compound & space group & system & method & theoretical band gap [eV] \\
\hline
Te2SeSO8 & Cm & - & hybrid DFT (HSE06) & 4.22 \\
MgZn2C3N6 & C2/m & - & hybrid DFT (HSE06) & 3.69 \\
RbAgS & P6_3/mmc & - & hybrid DFT (HSE06) & 1.33 \\
RbNaMgO2 & C2/c & at 20 GPa & MVS & 5.24 \\